DFT results

compound	space group	method	remark	E_mix (ref. LaHCl2 and LaFCl2, both P63/mmc) [meV/atom]
La4HF3Cl8	Imm2	PBEsol+D3(BJ)	doubtful: it includes the strain energy of another functional's geometry	2.996